When the unimolecular decomposition WF$_{5}$⁻ → F⁻ + WF$_{4}$ in vacuum is calculated with ωB97M-V//ωB97X-D3(BJ) (remark: not checked against measurements), the E$_{diss}$ at 0 K is 3.60 eV. We ran ωB97M-V//ωB97X-D3(BJ) on the SnFI⁻ + I dissociation channel of isolated SnFI$_{2}$⁻ (remark: not checked against measurements) and found that its E$_{diss}$ at 0 K is 3.15 eV. When the gas-phase reaction WCl$_{4}$(OH)⁻ → WCl$_{4}$⁻ + OH is calculated with ωB97M-V//ωB97X-D3(BJ) (remark: not checked against measurements), the E$_{diss}$ at 0 K is 4.43 eV. When the gas-phase dissociation IrH(CO)4⁻ → Ir(CO)4⁻ + H is calculated with ωB97M-V//ωB97X-D3(BJ) (remark: not checked against measurements; far from the other functionals), the E$_{diss}$ at 0 K is 0.87 eV. When the gas-phase dissociation HfCl4(C2H4)⁺ (in loosely held pieces) → HfCl3(C2H4)⁺ + Cl is calculated with ωB97M-V//ωB97X-D3(BJ) (remark: not checked against measurements; DFT may falsely share the charge between the ion's pieces), the E$_{diss}$ at 0 K is 1.49 eV. We ran ωB97M-V//ωB97X-D3(BJ) on the gas-phase dissociation SnMe3(OAc)⁺ → SnMe2(OAc) + CH3⁺ (remark: not checked against measurements) and found that its E$_{diss}$ at 0 K is 4.37 eV. We ran ωB97M-V//ωB97X-D3(BJ) on the gas-phase reaction GeF(NH$_{2}$)$_{2}$⁻ → GeF(NH$_{2}$)⁻ + NH$_{2}$ (remark: not checked against measurements) and found that its E$_{diss}$ at 0 K is 3.40 eV. When the gas-phase dissociation InMe3(OH2)⁺ → InMe3⁺ + H2O is calculated with ωB97M-V//ωB97X-D3(BJ) (remark: not checked against measurements), the E$_{diss}$ at 0 K is 0.92 eV. We ran ωB97M-V//ωB97X-D3(BJ) on the loss of neutral Ag from gas-phase Ag(PF$_{3}$)⁺ to give PF$_{3}$⁺ (remark: not checked against measurements) and found that its E$_{diss}$ at 0 K is 5.15 eV. When W(C$_{6}$H$_{6}$)(CO)$_{3}$⁺ → CO⁺ + W(C$_{6}$H$_{6}$)(CO)$_{2}$ (gas phase) is calculated with ωB97M-V//ωB97X-D3(BJ) (remark: not checked against measurements), the E$_{diss}$ at 0 K is 9.66 eV. When YCl$_{2}$⁺ formation from gaseous YCl$_{2}$I⁺ by neutral loss of I is calculated with ωB97M-V//ωB97X-D3(BJ) (remark: not checked against measurements), the E$_{diss}$ at 0 K is 0.90 eV. When the fragmentation pathway [CoFCl]⁺ → CoF + [Cl]⁺ (gas phase) is calculated with ωB97M-V//ωB97X-D3(BJ) (remark: not checked against measurements; a ground state's spin is unsure; spin-contaminated), the E$_{diss}$ at 0 K is 6.34 eV. We ran ωB97M-V//ωB97X-D3(BJ) on the unimolecular decomposition AsOCl⁻ → O⁻ + AsCl in vacuum (remark: not checked against measurements) and found that its E$_{diss}$ at 0 K is 5.36 eV. When the gas-phase dissociation Rh(OMe)2⁺ (rearranged) → Rh(OMe)⁺ (rearranged) + OCH3 is calculated with ωB97M-V//ωB97X-D3(BJ) (remark: not checked against measurements), the E$_{diss}$ at 0 K is 2.92 eV. When the gas-phase dissociation GaMe2(O2CH)⁺ → GaMe2 + O2CH⁺ (rearranged) is calculated with ωB97M-V//ωB97X-D3(BJ) (remark: not checked against measurements), the E$_{diss}$ at 0 K is 3.32 eV. We ran ωB97M-V//ωB97X-D3(BJ) on the CH$_{2}$F⁻ + O dissociation channel of isolated CH$_{2}$FO⁻ (parent molecule: fluoromethoxy radical) (remark: not checked against measurements) and found that its E$_{diss}$ at 0 K is 6.66 eV. We ran ωB97M-V//ωB97X-D3(BJ) on the gas-phase dissociation Ti(vinyl)Cl3⁺ (rearranged) → TiCl3⁺ + C2H3 (remark: not checked against measurements; unsure, as CCSD(T) disagrees) and found that its E$_{diss}$ at 0 K is 2.80 eV. When the gas-phase dissociation CrO2HEt⁺ (rearranged) → CrO2Et + H⁺ is calculated with ωB97M-V//ωB97X-D3(BJ) (remark: not checked against measurements; unsure, as CCSD(T) disagrees; the double hybrid and the other functionals disagree), the E$_{diss}$ at 0 K is 8.80 eV. We ran ωB97M-V//ωB97X-D3(BJ) on the gas-phase dissociation ZnCl2(NCMe)⁻ (in loosely held pieces) → ZnCl(NCMe) + Cl⁻ (NCMe: acetonitrile) (remark: not checked against measurements) and found that its E$_{diss}$ at 0 K is 2.02 eV. We ran ωB97M-V//ωB97X-D3(BJ) on the unimolecular decomposition GeF$_{2}$Br⁻ → F⁻ + GeFBr in vacuum (remark: not checked against measurements) and found that its E$_{diss}$ at 0 K is 3.57 eV. We ran ωB97M-V//ωB97X-D3(BJ) on the gas-phase dissociation Co(allyl)(CO)⁻ → Co(CO)⁻ + allyl (remark: not checked against measurements; spin-contaminated) and found that its E$_{diss}$ at 0 K is 3.01 eV. When formation of the NH$_{2}$⁻ fragment ion from gas-phase Ir(NH$_{2}$)$_{2}$⁻ by neutral loss of Ir(NH$_{2}$) is calculated with ωB97M-V//ωB97X-D3(BJ) (remark: not checked against measurements), the E$_{diss}$ at 0 K is 4.00 eV. We ran ωB97M-V//ωB97X-D3(BJ) on the gas-phase dissociation RuCpEt(CO)2⁻ → RuCp(CO)2 + C2H5⁻ (remark: not checked against measurements) and found that its E$_{diss}$ at 0 K is 2.54 eV. When the gas-phase dissociation SiH3(StBu)⁺ → SiH3 + StBu⁺ (rearranged) is calculated with ωB97M-V//ωB97X-D3(BJ) (remark: not checked against measurements), the E$_{diss}$ at 0 K is 1.33 eV. When Si$_{2}$H$_{5}$⁺ formation from gaseous Si$_{2}$H$_{6}$⁺ by neutral loss of H is calculated with ωB97M-V//ωB97X-D3(BJ) (remark: not checked against measurements), the E$_{diss}$ at 0 K is 1.71 eV. We ran ωB97M-V//ωB97X-D3(BJ) on cleavage of free Bi(OH)3⁺ into Bi(OH)2 and OH with the charge remaining on Bi(OH)2 (remark: not checked against measurements) and found that its E$_{diss}$ at 0 K is 0.92 eV. When the gas-phase dissociation GeEtCl⁺ → GeEt⁺ + Cl is calculated with ωB97M-V//ωB97X-D3(BJ) (remark: not checked against measurements), the E$_{diss}$ at 0 K is 2.46 eV. When the gas-phase dissociation Fe(CO)3(SMe2)⁺ → Fe(CO)3 + Me2S⁺ is calculated with ωB97M-V//ωB97X-D3(BJ) (remark: not checked against measurements; a ground state's spin is unsure), the E$_{diss}$ at 0 K is 3.48 eV. When the unimolecular decomposition AsOF$_{3}$⁻ → O⁻ + AsF$_{3}$ in vacuum is calculated with ωB97M-V//ωB97X-D3(BJ) (remark: not checked against measurements; unsure, as CCSD(T) disagrees), the E$_{diss}$ at 0 K is 3.30 eV. When S atom loss from the rearranged gas-phase CrS$_{2}$⁺ ion to give CrS⁺ is calculated with ωB97M-V//ωB97X-D3(BJ) (remark: not checked against measurements; unsure, as CCSD(T) disagrees; spin-contaminated), the E$_{diss}$ at 0 K is 4.34 eV. We ran ωB97M-V//ωB97X-D3(BJ) on the gas-phase dissociation Rh(acac)(C4H6)⁻ → Rh(C4H6) + acac⁻ (acac: acetylacetonato, ligand: butadiene) (remark: not checked against measurements) and found that its E$_{diss}$ at 0 K is 1.81 eV. When cleavage of free AlCl2(AsH3)⁺ into AlCl2 and AsH3 with the charge remaining on AlCl2 is calculated with ωB97M-V//ωB97X-D3(BJ) (remark: not checked against measurements), the E$_{diss}$ at 0 K is 1.86 eV.